Computed values

Formula; System; Method; Remark; Stable charge state across the a-InGaZnO4 band gap [e]
O vacancy plus added H and F near the interface between amorphous Al2O3 and the amorphous InGaZnO4 beneath it; 0.6 Å deep in a-Al2O3, measured from interface 1; DFT-r2SCAN; "one site in one model; shallow levels aren't counted"; 2
an O vacancy with added 2 F near the interface of amorphous SiO2 on amorphous InGaZnO4; 3.1 Å into the amorphous InGaZnO4 from interface 2; DFT-r2SCAN; "one site in one model; shallow levels aren't counted"; 0.00
O vacancy in the vicinity of the a-InGaZnO4/a-HfO2 interface; z = 2.8 Å into a-InGaZnO4 (z = 0 at interface 2), bonding neighbors: 1 Ga, 2 In, 1 Zn; TASK; "one site in one model; shallow levels aren't counted; the defect moves or rebonds away from this site; a lower structure may be missing"; 2